DFT results

Crystal & Space group & System & Functional & Result & lab value \\
\hline
intermetallic LiSc2Ir & Fm-3m & - & DFT-PBE & cell volume per atom 17.5 Å³/atom & - \\
NaYF4 & P1 & - & DFT-PBE & volumetric mass density 4.14 g/cm^3; E_compound − E_competing phases 4 meV atom⁻¹; cohesive energy Ec 5.33 eV per atom & NaYF4 (β, fluorite structure, Fm-3m): density = 3.87 g/cm³ (298 K) \\
EuMn2GeSi & I4mm & - & DFT-r2SCAN & elastic shear modulus 56.7 GPa; elastic modulus (E) 134 GPa & - \\
chromous oxide (CrO) & P42/mmc & double counting: following, kelvin: 600 & PBEsol+DMFT at 600 K, paramagnetic & DMFT gap in the paramagnetic phase 1.3 eV; DMFT long-time local moment along one axis in the paramagnetic state, maximum over sites 3.8 μ_B; max. local √⟨m_z²⟩ (DMFT) 3.87 μ_B & - \\
intermetallic Hf4Ni3Au & Amm2 & temperature: 1600 & PET-MAD, by classical dynamics at 300 K & coefficient of linear thermal expansion (CLTE) at room temperature from MD simulations using a universal machine-learning potential 9.2 ppm/°C & - \\
Li2SnSiSe4 & I-42m & - & r2SCAN+rVV10 & computed direct gap Eg^dir 1.76 eV & - \\
elpasolite cesium sodium yttrium fluoride & Fm-3m & - & r2SCAN0 & magnetic moment 0.00 μB/atom & - \\
TlFe(SeO4)2 & P321 & - & r2SCAN with spin-orbit coupling in second variation & μ_orb of the most magnetic atom (r2SCAN) 0.012 μ_B & - \\
KNOF2 & Pnma & - & DFT-HSE06 & computed Eg 5.11 eV & - \\
BaEuTe2 (barium europium telluride) & R-3m & - & DFT-PBE & max. atomic moment 6.86 μ_B; saturation magnetisation μ_0M_s 0.52 T; abs(P(EF)) 89 %; energy by which FM order is favored over the best competing order 2 meV per magnetic atom & - \\
RuOsTe4 (ruthenium osmium telluride) & P21/c & - & DFT-r2SCAN & formation energy -0.27 eV per atom & - \\
intermetallic Mg2Ni3Be & R-3m & - & DFT-r2SCAN & magnetic moment 0.00 μB/atom & - \\
FeAuF6 & Fm-3m & - & r2SCAN linear response & magnon band width W_mag (linear-response method) 410 meV; Curie-Weiss temperature from linear response -554 K; linear-response spin-wave stiffness constant 1246 meV Å²; linear-response mean-field estimate of the Curie point 1072 K & - \\
Cu3Au-type ScIr3 & - & - & DFT-r2SCAN & elastic modulus (E) 318 GPa & - \\
manganese(II) selenite (MnSeO3) & Pnma & - & r2SCAN+U & formation energy -1.44 eV per atom & MnSeO3 (amorphous): formation enthalpy = -165.9 kcal/mol, or -1.439 eV/atom (298 K, solution calorimetry) \\
sodium metagallate (NaGaO2) & I-42d & - & r2SCAN+rVV10 & magnetic moment 0.00 μB/atom & - \\